Computed values

rev-vdW-DF2 gives the reaction AlH2(Me-amd)* → AlH2* + Me-amd* on Al/Cu-terminated θ-CuAl2(101) (Me-amd: N,N'-dimethylacetamidinate) (remark: this method missed its lab check) an activation energy from the adsorbed reactant of 0.37 eV and an energy of the activated complex relative to the reactant in the gas phase of -1.23 eV.
DD-r²SCAN predicts that the C–S complex (C_i–S_C) in 4H-CSi (#186) (at the h site of C, total magnetic moment 1 μ_B for q = +1 and 0 μ_B for q = 0, metastable configuration for q = +1) (remark: it has rearranged away from the named sites; such values missed their lab check) has a Franck–Condon relaxation energy in charge state +1 after a vertical transition from charge state 0 of 0.71 eV and a Franck–Condon relaxation energy in charge state 0 after a vertical transition from charge state +1 of 0.96 eV.
ωB97M-V/C-PCM//B3LYP-D4 gives Ge-Ge bond oxidation by ClO⁻ in water (Ge cluster model Ge(OH)3-GeH3) (concerted oxidation with 3 additional explicit waters, etchant concentration 1 mol L⁻¹) (remark: this method missed its lab check; only the oxidant's O transfer was searched, and its Cl transfer may be much faster; ωB97M-V's barriers for Ge and SiGe are far above those from measured etch rates) a Gibbs free energy barrier at 25 °C (largest rise from the reactants or any preceding minimum) of 69.1 kJ/mol and a log10 of the Eyring rate constant per bond (s⁻¹) at 25 °C and 1 M etchant of 0.7.
r²SCAN on HSE06 geometries predicts that Ru on Zr's site in monoclinic ZrO2 (P21/c) (charge +2, spin 1, about C1 symmetry, nucleus: Ru with 7 O at 1.84 to 2.15 Å, part of the defect and with the most spin) (remark: transition-metal guests' couplings missed their lab check; the ground state is unsure; the orbital term is left out, and may be large) has an A_iso(¹⁰¹Ru) of 57.1 MHz and an axial component b of the ¹⁰¹Ru hyperfine tensor (A∥ = A_iso + 2b) of -7.96 MHz.
r²SCAN with semicore states gives an In atom (bonded to 6 O at 2.08 to 2.28 Å) in a-InGaO (In:Ga = 1:5) (melt-quench model no. 7, without defects) (remark: such values missed their lab check, which had only other elements; a learned potential made the glass) an indium-115 quadrupolar coupling C_Q of 115 MHz.
rev-vdW-DF2 gives an ordered monolayer of the alcohol C4H10O (R-OH → RO* + ½ H2, R = butyl) on bare Ni(111) (5.5 molecules per nm², 2 per cell) (remark: not checked against measurements) a monolayer formation energy per molecule from the uncoated substrate and the vapor (negative values favorable) of -0.70 eV, an area-normalized reaction energy with respect to the uncoated substrate and the vapor (negative values favorable) of -3.8 eV/nm² and a work function of the bare surface of 5.37 eV.
HSE06 on r²SCAN geometries predicts that an In atom (neighbours O at 2.16, 2.20, 2.20, 2.20 and 2.21 Å; H at 1.90 Å; nearest metal In at 3.10 Å; 1.9 Å from the defect) at an O vacancy holding one H (charge +1; as H on metal; the missing O was bonded to 4 In; nearest metals In at 2.0 Å, In at 2.1 Å, In at 2.2 Å, In at 2.9 Å and In at 3.5 Å) in amorphous-phase In2O3 (remark: such values missed their lab check, which had only other elements; a learned potential made the glass) has an indium-115 quadrupolar coupling C_Q of 91 MHz and an EFG tensor asymmetry of 0.47.
r²SCAN on r²SCAN+rVV10 geometries predicts that one He atom in vitreous La2Si2O7 (lowest-energy interstitial site of one cell, centre 2.72 Å from the nearest pristine host atom, shortest contact with the host He···O 2.74 Å) (remark: not checked against measurements; a learned potential made the glass) has an incorporation energy E_inc (free-gas reference, negative means bound) of 0.05 eV.
r²SCAN+rVV10 predicts that the etch step H(g) → H (on its neighbour Si), with the surface's Ge-Si parted (the first reaction of H• near the Ge-Si back bond of (*Si)2(*SiF)GeF) on Si0.5Ge0.5(100)-2×1 capped with one F per dimer atom (near the site: one Si atom starts bonded to Si at 2.35, Ge at 2.39, Ge at 2.40, Ge at 2.40 Å, 1.22 nm² cell) (remark: one random arrangement of the alloy) has a ZPE(product) − ZPE(separated reactants) of 0.18 eV.
r2SCAN predicts that an In atom (bonded to 5 O; 2.75 Å from the defect) at interstitial H (charge +1; as a hydroxyl; nearest metals Ga at 2.3 Å, Ga at 2.5 Å, In at 2.7 Å, In at 2.8 Å and Ga at 3.3 Å) in a-InGaO (In:Ga = 1:1) (remark: such values missed their lab check, which had only other elements; a learned potential made the glass; includes a lasting rearrangement of the glass) has an indium-115 quadrupolar coupling C_Q of 127 MHz and an EFG tensor asymmetry of 0.41.
PBE0-D3(BJ)/SMD//B3LYP-D4 with no outer waters gives the aqueous conversion of [Ca(C6H5O2)(H2O)5]⁺ (pentagonal bipyramidal, singlet, ligand bound by 1 phenolic O and 1 phenolic OH, protonated at coordinated phenolic O) to [Ca(C6H5O2)(H2O)6]⁺ (dodecahedral, singlet, ligand bound by 1 phenolic O and 1 phenolic OH, protonated at coordinated phenolic O) (balanced by liquid water; ligand, in any protonation state: catecholate) (remark: not checked against measurements) a standard free energy change ΔG° at 25 °C of 6.7 kJ/mol.
r²SCAN + T-matrix and Boltzmann transport gives a Mo substitutional on B (MoB) in zinc-blende BP (#216) (uncharged, spin moment 1 μB per defect, 1e20 defects per cm³) (remark: this method missed its lab check; leaves out scattering by the defect's spin or reorientation; rough, as its electronic state depends on the k-points) a LTC at 300 K with the defect modelled solely by its mass difference ΔM of 149 W/(m·K) and a κL (300 K, defect IFC perturbation only) of 191 W/(m·K).
optB88-vdW on rev-vdW-DF2 geometries predicts that an ordered monolayer of the amine C12H27N (R-NH2 → RNH2*, R = dodecyl) on unfunctionalized MgO(100) (remark: not checked against measurements; a small difference, which magnifies errors) has a ΔE_rxn per additional molecule for a coverage change from 3.25 to 3.79 nm⁻² (exothermic if negative) of -2.3 eV and a ΔE_rxn per additional molecule for a coverage change from 3.79 to 4.55 nm⁻² (exothermic if negative) of -2.1 eV.
r²SCAN+rVV10 on rev-vdW-DF2 geometries predicts that an ordered monolayer of the carboxylic acid C12H22O2 (R-COOH → RCOO* + H*, R = undec-10-enyl, H* on a surface anion) on clean rutile TiO2(110) (grafting density 5.23 molecules/nm², 2 per simulation cell) (remark: this kind of calculation missed its lab check; sensitive to the slab's thickness; such changes were mostly too negative; not every molecule is bonded to the surface; protons moved, so the layer isn't quite the equation's product) has a work function change upon coating (vacuum level shift, no band bending) of -1.57 eV.
r²SCAN with semicore states gives an In atom (bonded to 6 O at 2.11 to 2.54 Å) in amorphous In-Zn oxide (In:Zn = 5:1) (defect-free, quenched sample 5) (remark: such values missed their lab check, which had only other elements; a learned potential made the glass) an indium-115 quadrupolar coupling C_Q of -269 MHz.
rev-vdW-DF2 predicts that a layer of chemisorbed atomic oxygen on stepped Rh(211) (O coverage of 5.6 atoms/nm²) (remark: this method missed its lab check on pure metals) has a mean adsorption energy per O atom, O taken from gaseous H2O minus H2, negative if exothermic of 0.26 eV.
HSE06-D3(BJ)//r²SCAN+rVV10 gives the ligand transfer F* + B(OCH3)3 → OCH3* + BF(OCH3)2, which hands OCH3 to a top Hf atom (originally bonded to 5 F and 3 O) on fluorinated m-HfO2(-111), F areal density 18.3 × 10¹⁴ cm⁻² (cell area 1.31 nm²) (remark: r2SCAN+rVV10 missed its lab check on barriers; a higher saddle may lie on the way; the barrier may be largely the molecule's release from another site; the starting site has a lower form; the surface is metastable, as it has a lower form) an activation barrier relative to the adsorbed state of 0.93 eV and an energy of the transition state relative to the isolated reactants of 0.02 eV.
r2SCAN predicts that an O atom (neighbours Ga at 1.83 Å (which has 4 O), Ga at 1.86 Å (3 O), Ga at 1.89 Å (4 O); 4.01 Å from the defect) at an O vacancy holding one H (charge 0; as H on metal; the missing O was bonded to 1 In, 1 Ga and 1 Zn; nearest metals Zn at 2.3 Å, Ga at 2.4 Å, In at 2.6 Å, Ga at 2.9 Å and Zn at 3.1 Å) in amorphous In-Ga-Zn oxide (In:Ga:Zn = 1:4:1) (remark: not checked against measurements; a learned potential made the glass; this form is never the stable one in HSE06) has a Fermi contact coupling A_iso of ¹⁷O of -61.1 MHz, a ¹⁷O hyperfine coupling Axx (smallest-magnitude principal value) of -47.6 MHz, a principal ¹⁷O hyperfine coupling constant of intermediate magnitude of -47.9 MHz and a largest-magnitude principal value of the ¹⁷O hyperfine tensor of -88.0 MHz.
LAK on r²SCAN geometries predicts that a Ga atom (bonded to 4 O; 2.88 Å from the defect) at an O vacancy (charge +2; the missing O was bonded to 3 Ga; nearest metals Ga at 2.3 Å, Ga at 2.3 Å, Ga at 2.9 Å, Ga at 3.0 Å and Zn at 3.3 Å) in a-GaZnO (Ga:Zn = 5:1) (remark: such values missed their lab check; a learned potential made the glass; includes a lasting rearrangement of the glass) has a ⁷¹Ga C_Q of -14.3 MHz.
binary-encounter-Bethe (BEB) theory on G0W0 levels//ωB97X-D3(BJ) gives gaseous MoO(acac)2 (name: bis(acetylacetonato)oxomolybdenum) (remark: not checked against measurements) a maximum total electron-impact ionization cross section of 39.6 Å² and an electron energy at the ionization cross section maximum of 79 eV.
r²SCAN ΔSCF on r²SCAN+rVV10 geometries gives a C atom (bonded to 3 H and N; one of 8 alike) of intact adsorbed Zr(NMe2)4 on clean (001) face of TiSi2 in the C54 structure (0.64 nm⁻² coverage) (remark: not checked against measurements; the thin slab distorts; the surface is metastable, as it has a lower form; a bond of the surface opens) a core-level C 1s binding-energy shift (relative to C bonded to 3 H and N in gaseous Zr(NMe2)4, a mean over 8 such atoms, after adding the adsorbate-free surface's work function) of -1.21 eV, an initial-state part of the C 1s shift (relative to C bonded to 3 H and N in gaseous Zr(NMe2)4, a mean over 8 such atoms, after adding the adsorbate-free surface's work function) of 0.77 eV and a final-state (screening) part of the C 1s shift (relative to C bonded to 3 H and N in gaseous Zr(NMe2)4, a mean over 8 such atoms, after adding the adsorbate-free surface's work function) of -1.98 eV.
r²SCAN+rVV10 gives the reaction 1/2 O2(g) → O(surface) on H-terminated Ge(100)-(2×1) (one H on each dimer atom) after adsorption of 1.6 O per nm² (cell area 1.28 nm²) (remark: this method missed its lab check on metals; a rebuilt layer, which a real surface needn't reach) an average ΔE of reaction over the coverage range from zero to the present coverage of -2.62 eV and an average reaction energy from 0.8 per nm² to this coverage of -2.74 eV.
CCSD(T)//ωB97X-D3(BJ) predicts that the insertion SiCl(CH3)3(g) + SiHCl(g) → CH3SiHClSiCl(CH3)CH3(g) (remark: the same calculation in ωB97M-V missed its lab check on activation energies) has a Δ‡H at 298 K (singlet PES, referenced to separated reactants) of 69.8 kJ/mol.
r²SCAN+rVV10//rev-vdW-DF2 predicts that the reaction AlH3(N(CH3)3)* → AlH2(N(CH3)3)* + H* on Al-terminated Al3Ti(110) precovered with 7.1 CH3 per nm² (A = 1.4 nm²) (remark: the same calculation in rev-vdW-DF2 missed its lab check on clean surfaces' barriers; an adsorbed state may be short-lived; the layer has a lower arrangement that the search missed; the layer rearranges into a higher form than its reference, and a lower one may exist; the search may have missed a lower arrangement of the layer; the layer is metastable) has an activation energy from the adsorbed reactant of 0.35 eV.